First-principles data

Compound; Symmetry; Theory; Lattice parameter a [Å]; Unit-cell parameter c [Å]
GaAl5As5Sb; P3m1; r²SCAN; 4.072; 19.96